With PBEsol on HSE06 geometries, we obtain for a pair made of germanium replacing aluminum and germanium replacing aluminum in AlN (aluminum nitride) (charge +1, spin 1/2, about Cs symmetry, nucleus: Al with 4 N at 1.88 to 1.90 Å, 6.23 Å from the atom with the most spin, mean of 2 alike) (remark: this charge is never the stable one; rough, as it's sensitive to the k-mesh; the isotropic part lacks core polarization) a ²⁷Al isotropic hyperfine coupling constant of 18.0 MHz and a ²⁷Al anisotropic hyperfine constant b (A∥ = a + 2b) of 0.23 MHz.